With LDA on r2SCAN+rVV10 geometries, we obtain for wurtzite AlN with Sc on an Al site and O on an N site, paired, at the 180° domain wall on (21-30) (IDB*-type boundary kinked every 2½ cells, advancing by displacement of its kinks, defect in the +1 charge state occupying (0.333, 0.667, 0) and (-0.333, 0.333, 0) of the non-polar parent structure's cell, 123 Å² of wall per defect) (remark: not checked against measurements) an Eb of the pristine domain wall (same wall area) of 1.448 eV.
With r2SCAN on r2SCAN+rVV10 geometries, we obtain for a proton bound to O at the 180° domain wall on (100) in tetragonal PbTiO3 (a and b fixed to the SrTiO3 lattice, q = +1, defect site (0.5, 0, 0.5) in the paraelectric reference cell, 65 Å² of wall per defect, wall kept planar as it moves) (remark: not checked against measurements) an Eb of the pristine domain wall (same wall area) of 0.331 eV.
With r2SCAN on r2SCAN+rVV10 geometries, we obtain for La in place of Hf paired with a vacancy of O at the 180° domain wall on (100) in polar orthorhombic (Pca21) HfO2 (with the tetragonal pattern reversed and the polar layers in register, charge +1, defect at (0, 0, 0) and (-0.25, -0.25, -0.25) of the non-polar parent's cell, 3-fold O site, one defect per 51 Å² of wall, wall moving with oxygen crossing the cation plane) (remark: not checked against measurements) an Eb of the pristine domain wall (same wall area) of 0.090 eV.
Calculations on a proton bound to O at the 180° domain wall on (11-20) in R3c LiNbO3 (the Y wall, charge +1, defect at (0.625, 0.875, 0.25) of the non-polar parent's rhombohedral cell, one defect per 82 Å² of wall) with HSE06 on r2SCAN+rVV10 geometries (remark: not checked against measurements) yield an Eb of the pristine domain wall (same wall area) of 0.219 eV.
With r2SCAN+rVV10, we obtain for Mg in place of Ga at the 180° domain wall on (10-10) in wurtzite GaN (the zigzag inversion boundary IDB*, charge -1, one defect per 99 Å² of wall, wall moving held flat) (remark: not checked against measurements) an Eb of the pristine domain wall (same wall area) of 3.439 eV.
With LDA on r2SCAN+rVV10 geometries, we obtain for C dopant on the N sublattice at the (21-30)-plane 180° domain wall in wurtzite AlN (wall: IDB*, kink spacing: 2½ cells, step: motion of these kinks, biaxial strain normal to polar axis: -2%, defect charge: -1, wall area per defect: 81 Å²) (remark: not checked against measurements) an Eb of the pristine domain wall (same wall area) of 1.209 eV.
Calculations on Sc_Ga–V_N complex at the 180° (10-10) domain wall in wurtzite GaN (zigzag IDB* wall, defect with q = +1 at (0.333, 0.667, 0) + (0.333, 0.667, -0.5) (non-polar parent cell, fractional), A_wall = 99 Å² per defect, flat-wall switching path) with LDA on r2SCAN+rVV10 geometries (remark: not checked against measurements) yield an Eb of the pristine domain wall (same wall area) of 3.459 eV.
Calculations on 180° domain wall on (010) in ferroelectric orthorhombic Pca2_1 Hf0.5Zr0.5O2 with W substituted for Hf at the wall (Pbca-like wall with tetragonal mode reversed and polar layers in registry, layered cation order along c, q = +2, defect at (0, 0, 0) in the nonpolar parent cell, one defect per 53 Å² of wall, wall motion with O passing through the cation plane) with HSE06 on r2SCAN+rVV10 geometries (remark: not checked against measurements) yield an Eb of the pristine domain wall (same wall area) of 0.849 eV.